DFT results

HfZrGe2O8 (space group I-4m2), Al at the Ge position (site 1 of 2), site fraction 1/6; LDA (remark: doubtful: the moment doesn't fit the electron count, so bands are partly filled on this k-mesh); total spin magnetic moment of the cell: 0.779 Bohr magnetons; maximum spin magnetic moment on a single atom: 0.102 Bohr magnetons